Calculated properties

* CoMoTiSi₂ (Imm2): DFT (r2SCAN) energy of formation -0.6 eV per atom
* RbKNb2Te4 (P-3m1): r²SCAN+rVV10 energy of formation -0.8 eV per atom
* Sc₁₅Fe₇MgAcS₃₂ (R3m): DFT (r2SCAN) energy of formation -1.7 eV per atom
* AlGa₇Ca₄O₁₆ (Pm): DFT (r2SCAN) energy of formation -2.6 eV per atom
* Be₃B₇N₇Te₃ (P3̄): DFT (r2SCAN) energy of formation -1.1 eV per atom
* La2Ta2O7I2 (P42/m): DFT (r2SCAN) energy of formation -3.0 eV per atom
* Hf₂LaN₃ (P3̄m1): DFT (PBEsol) energy of formation -1.8 eV per atom
* BaSi₃O₇ (P2₁/c): hybrid DFT (HSE06) energy of formation -3.0 eV per atom